Task: estimate the r2SCAN+rVV10 result for the (11-20) rhombohedral CaYSeS surface in R3m, rhombohedral (5.9 Å film).
Answer: work function Φ 2.41 eV

Q: What does DFT-HSE06 give for rhombohedral RhAl3S6 in R-3, rhombohedral?
A: The ΔEf is -1.02 eV atom⁻¹.

Q: What does DFT-r2SCAN give for the (100) surface of Ti2Pt3Zn in C2/m (8.2 Å film)?
A: The ⟨dNN⟩ is 2.565 Å, the distance between the top and bottom atomic planes of the slab is 6.823 Å and the min. internuclear distance is 2.487 Å.

Task: estimate the DFT-r2SCAN result for the (110) tetragonal Ta2MnFe surface in P4/mmm, tetragonal (4.3 Å film).
Answer: work function Φ 4.54 eV